Zn2Ge2P3Sb [C2] by DFT-LDA -> calculated band gap 0.69 eV
TiCrC [R3m] by MACE-MPA-0 (machine-learned potential) -> lowest q = 0 optical phonon frequency ν_opt (minus sign if imaginary) 200.3 cm⁻¹
CaMgSn6 [P4/mmm], Ta substituting for Ca, 1 in 4 by HISS -> DOS near E_F (about ±0.4 eV) 0.378 states/eV per atom
ZrRh2Cu [Fm-3m], neutral Zr antisite on the Cu site (Zr_Cu), calculated in a cell of 32 atoms by SOGGA -> DOS near E_F (about ±0.4 eV) 0.491 states/eV per atom
Co2NiSi3, (11-20) film, about 8 Å thick ({110} on the underlying cubic axes), with Mn for the outermost Co by DFT (PBEsol) -> work function φ 4.84 eV
platinum disulfide [R-3m], two-dimensional (2D) nanosheet, 1-layer by evGW0@r2SCAN -> calculated smallest valence-to-conduction band gap at the same k-point 3.646 eV
La4InCl5 [C2/m], neutral Cl vacancy (V_Cl) (site 2 of 3), calculated in a cell of 30 atoms by r2SCAN meta-GGA -> mean radial displacement of the defect's first coordination shell (positive outward) 0.159 Å, maximum host-atom displacement Δr_max 0.272 Å
Mg3ScZr2 [C2/m], neutral Mg vacancy (V_Mg) (next to 8 Mg, 2 Sc and 2 Zr), relative to the pure elements, supercell of 36 atoms by HSE06 hybrid DFT (remark: doubtful: it includes the strain energy of another functional's geometry) -> defect formation enthalpy ΔH_f 1.44 eV
CuHg2BSe4 [I-4], Cd-for-Cu substitution (Cd_Cu), 1 of 5 replaced by DFT (PBEsol) -> substitution energy 0.01 eV
Pb3SSe2 [P-3m1], (11-20) surface, 4.3 Å film by optB86b-vdW (remark: doubtful: it includes the strain energy of another functional's geometry) -> surface energy σ 0.40 J/m²
CdHg2Te3 [Pmm2], neutral Cd vacancy (V_Cd), relative to the pure elements, supercell of 24 atoms by r2SCAN-L (remark: doubtful: it includes the strain energy of another functional's geometry) -> defect formation enthalpy ΔH_f 2.16 eV
LaCu2BiO2Se2 [P4mm], I-for-Se substitution (I_Se) (site 2 of 2), 1 of 8 replaced by HSE06 hybrid DFT -> calculated widest band gap in the vicinity of the Fermi level 0.548 eV, calculated energy separation between the highest filled and lowest empty states 0.000 eV
CaIn2Ir4Sn4, (001)-oriented film, thickness ≈ 14 Å, indices referred to the ordered cell, Si substituted for the outermost Sn by HSE12 -> calculated band gap 0.00 eV
Ba2Co3O5 [Immm] by r2SCAN meta-GGA -> calculated band gap 0.00 eV
Ag2Cu3 [I4/mmm] by DFT (PBEsol) -> enthalpy of formation 0.06 eV/atom
Zr3PbO8 [I-42m] by HSE06 hybrid DFT -> calculated widest band gap in the vicinity of the Fermi level 3.839 eV, calculated energy separation between the highest filled and lowest empty states 3.839 eV
Sr2FeGa3 [P63/mmc], Al substituting for Fe, 1 in 6 by PBEsol+DMFT (remark: not the ground state) -> largest long-lived d-shell local moment in the paramagnetic state 1.708 μ_B, max. instantaneous d moment 2.269 μ_B
Zr2MoRh [P4/mmm] by r2SCAN+SOC -> DOS near E_F (about ±0.4 eV) 0.778 states/eV per atom
silicon carbide [P42/mnm] by WC -> CBM effective mass 0.36 m₀ [observed: SiC (α, P63mc): electron mass 0.6 m_e (averaged effective mass)]
RuNiSi, (001)-oriented film, thickness ≈ 10 Å, indices referred to the ordered cell, Co substituted for the outermost Ni by HSE06 hybrid DFT -> magnetization M 0.37 μB/atom
Mg2Pd3Sn2 [R3m], Li substituting for Pd (site 2 of 3), 1 in 12 by r2SCAN meta-GGA -> DOS near E_F (about ±0.4 eV) 0.364 states/eV per atom
Hf2Ni2Zn3(100) slab [C2/m], thickness t = 12.3 Å by r2SCAN meta-GGA -> surface energy σ 2.07 J/m²
HfSn3S8 [Pm], neutral Sn vacancy (site 1 of 3), 24-atom cell, from the pure elements by MACE-MPA-0+D3(BJ) (machine-learned potential) -> defect formation enthalpy ΔH_f 4.24 eV
Heusler MnCo2Ge, Sn-for-Ge substitution (Sn_Ge), 1 of 8 replaced by vdW-DF2 -> DOS near E_F (about ±0.4 eV) 0.415 states/eV per atom, near-E_F spin polarization 59.19 %, total spin magnetic moment of the cell 40 μ_B, largest atomic spin magnetic moment 3.000 μ_B